First-principles data

tetragonal Fe<sub>2</sub>MnO<sub>12</sub>Sb<sub>3</sub> (space group I4<sub>1</sub>md) by a test of r²SCAN+U's magnetic order (no splitting calculated) → average altermagnetic splitting ⟨ΔE⟩ from HSE06 0.000 eV
LiCoCrF6 (space group P42nm) by a study of an altermagnet's splitting in HSE06 (with r²SCAN+U's k-mesh correction) → average altermagnetic splitting ⟨ΔE⟩ from HSE06 0.011 eV
rhombohedral MnNiO<sub>3</sub> (space group R3c) by a test of r²SCAN+U's magnetic order (no splitting calculated) → average altermagnetic splitting ⟨ΔE⟩ from HSE06 0.000 eV
monoclinic CoO<sub>6</sub>ReSr<sub>2</sub> (space group P2<sub>1</sub>/c) by a test of r²SCAN's magnetic order (no splitting calculated) → average altermagnetic splitting ⟨ΔE⟩ from HSE06 0.000 eV
Li2ReO4 (space group Cmce) by a study of an altermagnet's splitting in HSE06 (with r²SCAN's k-mesh correction) → average altermagnetic splitting ⟨ΔE⟩ from HSE06 0.006 eV
Na3CuMn2Te4 (space group Cm) by a study of an altermagnet's splitting in HSE06 (with r²SCAN's k-mesh correction) (remark: from a coarse k-mesh) → average altermagnetic splitting ⟨ΔE⟩ from HSE06 0.057 eV
BaMo(PO4)2 (space group C2/m) by a test of r²SCAN+U's magnetic order (no splitting calculated) → average altermagnetic splitting ⟨ΔE⟩ from HSE06 0.000 eV
orthorhombic FeOF (iron oxyfluoride) (space group Pmn2<sub>1</sub>) by a study of an altermagnet's splitting in HSE06 (with r²SCAN+rVV10's k-mesh correction) (remark: from a coarse k-mesh) → average altermagnetic splitting ⟨ΔE⟩ from HSE06 0.084 eV